Computed values

formula; symmetry; case; theory; remark; result; measured
GaIn7Se6S2; P1; -; HSE06+D3(BJ); -; "theoretical max. energy gap near EF 1.295 eV; theoretical highest occupied to lowest unoccupied eigenvalue gap 1.295 eV"; -
RuLaBa2O6; R-3; Ca substitutional on Ba, substituted fraction x = 1/6; HSE12; not the ground state; "theoretical max. energy gap near EF 2.905 eV; theoretical highest occupied to lowest unoccupied eigenvalue gap 2.905 eV; total magnetization of the cell 9 μ_B; maximum local spin moment 1.948 μ_B"; -
ZrHfS4; -; nanosheet; sX-LDA; -; "theoretical max. energy gap near EF 1.684 eV; theoretical highest occupied to lowest unoccupied eigenvalue gap 1.684 eV"; -
4H-SiC; -; -; B1WC; -; "theoretical max. energy gap near EF 3.213 eV; theoretical highest occupied to lowest unoccupied eigenvalue gap 3.213 eV"; band gap 3.28 eV (4H)
V3Ba2O9; P2_1; Ti substitutional on vanadium (site 3 of 3), substituted fraction x = 1/6; DFT-r2SCAN; doubtful; theoretical max. energy gap near EF 1.554 eV; -
davemaoite (CaSiO3); Pm-3m; Lu substitutional on Ca, substituted fraction x = 1/8; DFT-HSE06; -; "theoretical max. energy gap near EF 5.469 eV; theoretical highest occupied to lowest unoccupied eigenvalue gap 0.000 eV"; -
ZnCd5S2Se4; P31m; neutral S antisite on the Cd site (next to 1 S and 3 Se), calculated in a cell of 36 atoms; DFT-HSE06; -; "theoretical max. energy gap near EF 1.219 eV; theoretical highest occupied to lowest unoccupied eigenvalue gap 1.219 eV; total magnetization of the cell 2 μ_B; maximum local spin moment 0.630 μ_B"; -
Pb6S2Se3Te; P-1; -; DFT-HSE06; -; "theoretical max. energy gap near EF 0.727 eV; theoretical highest occupied to lowest unoccupied eigenvalue gap 0.727 eV"; -